First-principles data

[PET-OMAD-S (machine-learned potential)] Ga3AlSeTe5 [Cm]: formation energy from the elements = -0.3 eV/atom
[MS0] Sc6PtSe2 [P-62m]: formation energy from the elements = -1.0 eV/atom
[r2SCAN] Sr2AuCu [P21/m]: formation energy from the elements = -0.4 eV/atom
[TPSS] Ta2MoSi2C5 [P3m1] (remark: doubtful: it includes the strain energy of another functional's geometry): formation energy from the elements = 0.1 eV/atom
[rev-vdW-DF2] Mn4GaGe [Cmcm] (remark: doubtful: it includes the strain energy of another functional's geometry): formation energy from the elements = 0.2 eV/atom
[MACE-MPA-0 (machine-learned potential)] MgCd2Hg2O5 [C2/m]: formation energy from the elements = -1.1 eV/atom
[r2SCAN+rVV10] Ni6AuZn5 [P2/m]: formation energy from the elements = -0.2 eV/atom
[r2SCAN] TaVGe [P-62m]: formation energy from the elements = -0.4 eV/atom
[MACE-MPA-0 (machine-learned potential)] MnS2 [P63mc] (remark: doubtful: it includes the strain energy of another functional's geometry): formation energy from the elements = -0.5 eV/atom; vs measured: MnS2 (Pa-3): formation enthalpy -225.71 kJ/mol (298 K)
[HSE06] MnCr2TeO8 [Cmmm] (remark: not the ground state; doubtful: it includes the strain energy of another functional's geometry): formation energy from the elements = -1.7 eV/atom
[r2SCAN-L] Ti2CuAl3 [P3m1] (remark: doubtful: it includes the strain energy of another functional's geometry): formation energy from the elements = -0.2 eV/atom
[rev-vdW-DF2] Pt5PdS12 [C2/m]: formation energy from the elements = -0.4 eV/atom
[r2SCAN] Ba2CaIn2Sb4 [C2/m]: formation energy from the elements = -0.9 eV/atom
[rVV10] SnHfSe3 [P21/m], two-dimensional crystal, layer count 1: formation energy from the elements = -0.8 eV/atom
[PBEsol] Ta3Nb2Te4 [Cm]: formation energy from the elements = -0.3 eV/atom
[PBEsol] CrIr2Rh [I-4m2]: formation energy from the elements = -0.1 eV/atom
[PBEsol] MgCu2SiTeS3 [Pmn21]: formation energy from the elements = -0.6 eV/atom
[LDA] BaMgAu [P4/nmm] (remark: doubtful: it includes the strain energy of another functional's geometry): formation energy from the elements = -0.6 eV/atom
[PBEsol] ordered VSe0.25S0.75 [Pm]: formation energy from the elements = -0.9 eV/atom
[r2SCAN+D3(BJ)] NiTa2Se6 [C2/m], two-dimensional crystal, layer count 1: formation energy from the elements = -0.7 eV/atom
[PET-MAD-S 1.6 (machine-learned potential)] Y2PdGe [P21/m]: formation energy from the elements = -1.0 eV/atom
[PET-MAD-S 1.6 (machine-learned potential)] Fr5BrClI3 [Cm]: formation energy from the elements = -1.9 eV/atom
[r2SCAN] CuZnOS [P3m1] (remark: doubtful: it includes the strain energy of another functional's geometry): formation energy from the elements = -0.8 eV/atom
[HSE06] ordered ZnSe0.5Te0.5 [Cm]: formation energy from the elements = -0.7 eV/atom
[r2SCAN+SOC] CaLaRh4In2 [P-6m2] (remark: doubtful: it includes the strain energy of another functional's geometry): formation energy from the elements = -0.5 eV/atom
[r2SCAN] Hf4CuGa [P4/mcc]: formation energy from the elements = -0.3 eV/atom
[vdW-DF-C09] Cd2Ir2Al3Sn [Cm] (remark: doubtful: it includes the strain energy of another functional's geometry): formation energy from the elements = -0.3 eV/atom
[SevenNet-l3i5 (machine-learned potential)] V8CrW3 [C2/m]: formation energy from the elements = -0.1 eV/atom
[r2SCAN] MgY3Ir2 [P4/mmm]: formation energy from the elements = -0.7 eV/atom
[HSE06] La3Pt2Cu4 [C2/m] (remark: doubtful: it includes the strain energy of another functional's geometry): formation energy from the elements = -0.6 eV/atom
[N12] Hf3Se [Cmcm] (remark: doubtful: it includes the strain energy of another functional's geometry): formation energy from the elements = -0.6 eV/atom
[HSE06] NiAlNO [P4/nmm] (remark: doubtful: it includes the strain energy of another functional's geometry): formation energy from the elements = -1.2 eV/atom